DFT results

* Ruddlesden-Popper SnBa2O4 (I4/mmm): a calculation of effective masses (r²SCAN on HSE06's structure, without spin-orbit coupling) smallest principal effective mass of holes 1.66 m_e, hole effective mass in the heaviest direction 2.61 m_e, splitting between the top two valence bands at the VBM 0.72 eV, minimum energy separation to the next conduction band for states near the CBM 1.06 eV, minimum VB1–VB2 splitting over states near the VBM 0.15 eV, abs(Ec↑ − Ec↓) 0.00 eV
* WMo3Te6Se2 (P-6m2): r²SCAN+D4 smallest principal effective mass of holes 0.81 m_e, splitting between the top two valence bands at the VBM 0.08 eV, mean conduction-band effective mass parallel to the layers 0.31 m_e
* tetragonal InZnPS (P-42_1m): a calculation of effective masses (r²SCAN on HSE06's structure, without spin-orbit coupling) smallest principal effective mass of holes 0.40 m_e, hole effective mass in the heaviest direction 1.36 m_e, splitting between the top two valence bands at the VBM 0.00 eV, minimum energy separation to the next conduction band for states near the CBM 1.01 eV, minimum VB1–VB2 splitting over states near the VBM 0.00 eV, average effective mass of the heavier carrier (r2SCAN) 0.52 m_e
* K2NiF4-type Ca2GeO4: a calculation of effective masses (r²SCAN on HSE06's structure, without spin-orbit coupling) smallest principal effective mass of holes 0.80 m_e, hole effective mass in the heaviest direction 2.33 m_e, splitting between the top two valence bands at the VBM 0.25 eV, minimum vertical separation between the two lowest conduction bands near the CBM (r2SCAN) 1.42 eV, minimum VB1–VB2 splitting over states near the VBM 0.16 eV
* orthorhombic ordered Mg0.5Zn0.5O (Pmc2_1): a calculation of effective masses (r²SCAN on HSE06's structure, without spin-orbit coupling) smallest principal effective mass of holes 1.29 m_e, hole effective mass in the heaviest direction 18.86 m_e, splitting between the top two valence bands at the VBM 0.03 eV, minimum energy separation to the next conduction band for states near the CBM 3.95 eV, minimum VB1–VB2 splitting over states near the VBM 0.01 eV
* MgZn2O3 (P-3m1): a calculation of effective masses (r²SCAN on HSE06's structure, without spin-orbit coupling) smallest principal effective mass of holes 1.64 m_e, hole effective mass in the heaviest direction 4.05 m_e, splitting between the top two valence bands at the VBM 0.00 eV, minimum energy separation to the next conduction band for states near the CBM 3.48 eV, minimum VB1–VB2 splitting over states near the VBM 0.00 eV
* trigonal PbSb2O6 (P-31m): a calculation of effective masses (r²SCAN on HSE06's structure, without spin-orbit coupling) smallest principal effective mass of holes 0.51 m_e, hole effective mass in the heaviest direction 0.94 m_e, splitting between the top two valence bands at the VBM 1.46 eV, minimum energy separation to the next conduction band for states near the CBM 2.68 eV, minimum VB1–VB2 splitting over states near the VBM 1.28 eV
* rhombohedral Cd2LaSbO6 (R3): a calculation of effective masses (r²SCAN on HSE06's structure, without spin-orbit coupling) smallest principal effective mass of holes 4.12 m_e, hole effective mass in the heaviest direction 4.21 m_e, splitting between the top two valence bands at the VBM 0.15 eV, minimum energy separation to the next conduction band for states near the CBM 2.79 eV, minimum VB1–VB2 splitting over states near the VBM 0.00 eV